Compound	Symmetry	Method	Atomic volume [A^3/atom]
Au15In3Mg3Zn7	R3	r2SCAN	17
Ga2LiNZr3	Fd-3m	r2SCAN	16
Be3Cu2Ni4Si3	I4/mmm	r2SCAN	10
MgRh3Ge2	Pnma	r2SCAN	15
O48Si15SnTi8	P1	r2SCAN	12
Mg5N7W2	P-1	r2SCAN	10
Pt3Sc2Sm3	P6_3/mcm	r2SCAN	23
Ba4LaSbSe4	I4/m	r2SCAN+rVV10	36